Simulation summary

r2SCAN+rVV10 run on monoclinic BiO2(111) covered by face-centered cubic Au(111), fit 2 (remark: this method failed a lab check: work of separation) finished: work per unit area to separate the interface into two free surfaces = 1.23 J/m2
r2SCAN+rVV10 run on orthorhombic Ba5Sb4(100) covered by NaCl-type ThP(100) finished: shortest nearest-neighbour distance across the interface = 2.95 Å, interfacial dipole = -1.02 eV